crystal; symmetry; method; net magnetization [μB/atom]
BaPb2I6; P-62m; r2SCAN+rVV10; 0.0
MoCdTeO₆; P4̄2₁m, #113; r2SCAN+D4; 0.0
Al₇Ga₂V₃; I4/mmm, #139; r2SCAN meta-GGA; 0.0
BiAgSr; P6₃/mmc, #194; r2SCAN+rVV10; 0.0
Na2CaSiO4; I-4; r2SCAN meta-GGA; 0.0
WNbCsO₆; Imma, #74; HSE06 hybrid DFT; 0.0
PtLaSb; P6₃/mmc, #194; r2SCAN+rVV10; 0.0
PbPtY; P6̄2m, #189; r2SCAN meta-GGA; 0.0
Al₂Au₂Th; I4/mmm, #139; DFT (PBEsol); 0.0
Al₂CF₂; P3̄m1, #164; r2SCAN+D4; 0.0
In2Ga4O9; P-3c1; r2SCAN meta-GGA; 0.0
Pd₂NiTe₆; P3̄m1, #164; r2SCAN+rVV10; 0.0
CdY₂H₂; I4/mmm, #139; DFT-LDA; 0.0
PbCa₂N; Cmcm, #63; r2SCAN meta-GGA; 0.0
wolframite-type TaScO₄; -; DFT (PBEsol); 0.0
PbAu₃Ca₃As₂; P6̄2m, #189; r2SCAN meta-GGA; 0.0